Simulation summary

trigonal strontium scandium hafnium oxide (Sr₃ScHf₂O₉) (space group P3̄m1, no. 164) by DFT-r2SCAN -> calculated band gap with spin-orbit coupling 0.00 eV